Calculated properties

Within HSE06 hybrid DFT, a Sc$_{3}$NiZn$_{2}$(010) slab (Cmmm) (13.7 Å film) (remark: doubtful) is found to have a mean density of states in a window of roughly ±0.2 eV centred on E$_{F}$ of 0.474 states/eV per atom. FeRhCoGa (F-43m) was studied in HISS, where its mean density of states in a window of roughly ±0.2 eV centred on E$_{F}$ equals 0.151 states/eV per atom, its near-E$_{F}$ spin polarization equals 92.96 % and its maximum local spin moment equals 3.454 Bohr magnetons. RuPt (R$\bar{3}$m) was studied in HSE12s, where its mean density of states in a window of roughly ±0.2 eV centred on E$_{F}$ equals 0.758 states/eV per atom and its mean carrier speed at the Fermi energy equals 6.851 10⁵ m/s. Within MS-B86bl, a Nb$_{2}$Mo(001) slab (I4/mmm) (14.6 Å film) is found to have a mean density of states in a window of roughly ±0.2 eV centred on E$_{F}$ of 0.988 states/eV per atom. Within DFT (PBEsol), a La$_{3}$Co$_{2}$Ga$_{3}$(010) slab (C2/m) (6.5 Å film) is found to have a mean density of states in a window of roughly ±0.2 eV centred on E$_{F}$ of 0.751 states/eV per atom. Within HSE06 hybrid DFT, the (100) surface of LaGa3Al (I4mm) (11.2 Å film) is found to have a mean density of states in a window of roughly ±0.2 eV centred on E$_{F}$ of 0.265 states/eV per atom. Within HSE06 hybrid DFT, a (110) thin film of Sn (about 8 Å thick, with Bi for the outermost Sn) is found to have a mean density of states in a window of roughly ±0.2 eV centred on E$_{F}$ of 0.366 states/eV per atom. Within r2SCAN meta-GGA, Pd$_{3}$In (Pmmn) is found to have a mean density of states in a window of roughly ±0.2 eV centred on E$_{F}$ of 0.368 states/eV per atom. Within r2SCAN meta-GGA, a ZrFe$_{4}$Si$_{2}$(001) slab (P4$_{2}$/mnm) (7.3 Å film) is found to have a mean density of states in a window of roughly ±0.2 eV centred on E$_{F}$ of 0.619 states/eV per atom, a near-E$_{F}$ spin polarization of -30.11 % and a maximum local spin moment of 2.867 Bohr magnetons. a rock-salt InSe(001) slab (Fm$\bar{3}$m) (8.7 Å film) was studied in r2SCAN+SOC, where its mean density of states in a window of roughly ±0.2 eV centred on E$_{F}$ equals 0.392 states/eV per atom. Within v2-sregTM, Mg3Ga (Pm-3m) is found to have a mean density of states in a window of roughly ±0.2 eV centred on E$_{F}$ of 0.389 states/eV per atom and a mean carrier speed at the Fermi energy of 10.07 10⁵ m/s. Within DFT-LDA, the (11-20) surface of Ti2SnN (R3m) (6.1 Å film) is found to have a mean density of states in a window of roughly ±0.2 eV centred on E$_{F}$ of 0.602 states/eV per atom. a Pd$_{3}$AuSn$_{2}$Sb$_{6}$(0001) slab (R$\bar{3}$) (11.3 Å film) was studied in DFT (PBEsol), where its mean density of states in a window of roughly ±0.2 eV centred on E$_{F}$ equals 0.416 states/eV per atom. Within r2SCAN+SOC, Hf2AlC MAX phase (P63/mmc) is found to have a mean density of states in a window of roughly ±0.2 eV centred on E$_{F}$ of 0.285 states/eV per atom. Pd$_{2}$AgGa (P4/mmm) was studied in mBEEF, where its mean density of states in a window of roughly ±0.2 eV centred on E$_{F}$ equals 0.284 states/eV per atom and its mean carrier speed at the Fermi energy equals 8.747 10⁵ m/s. Within r2SCAN+rVV10, a Hf$_{2}$Ru(110) slab (P4/mmm) (9.1 Å film) is found to have a mean density of states in a window of roughly ±0.2 eV centred on E$_{F}$ of 0.637 states/eV per atom. Rh$_{6}$CoPt$_{2}$ (C2/m) was studied in r2SCAN meta-GGA, where its mean density of states in a window of roughly ±0.2 eV centred on E$_{F}$ equals 1.226 states/eV per atom, its near-E$_{F}$ spin polarization equals 7.03 % and its maximum local spin moment equals 2.296 Bohr magnetons. Within SOGGA, a MnP-type IrSi(110) slab (9.8 Å film) is found to have a mean density of states in a window of roughly ±0.2 eV centred on E$_{F}$ of 0.394 states/eV per atom. a BaZn$_{2}$AlGe(100) slab (I4mm) (13.3 Å film) was studied in r2SCAN meta-GGA, where its mean density of states in a window of roughly ±0.2 eV centred on E$_{F}$ equals 0.361 states/eV per atom. Within DFT-LDA, a Sn$_{4}$BiTe$_{5}$(110) slab (I4/m) (21.1 Å film) (remark: doubtful) is found to have a mean density of states in a window of roughly ±0.2 eV centred on E$_{F}$ of 0.446 states/eV per atom. The (100) surface of TiIrAu (C2/m) (17.4 Å film) was studied in GAM, where its mean density of states in a window of roughly ±0.2 eV centred on E$_{F}$ equals 0.870 states/eV per atom. TaPd$_{3}$ (P6$_{3}$/mmc) was studied in GAM, where its mean density of states in a window of roughly ±0.2 eV centred on E$_{F}$ equals 0.521 states/eV per atom. Within PBEsol+SOC, AlB2-type USi$_{2}$ is found to have a mean density of states in a window of roughly ±0.2 eV centred on E$_{F}$ of 1.797 states/eV per atom, a maximum local spin moment of 0.917 Bohr magnetons and a largest orbital moment magnitude on any atom of 1.343 Bohr magnetons. Within r2SCAN meta-GGA, InAlBSb$_{3}$ (Imm2) is found to have a mean density of states in a window of roughly ±0.2 eV centred on E$_{F}$ of 0.031 states/eV per atom.